zincblende indium arsenide, Mg interstitial, q = +2; PBEsol; shortest Mg–As distance around Mg (×4): 2.66 angstrom; shortest Mg–In distance around Mg (×6): 3.19 angstrom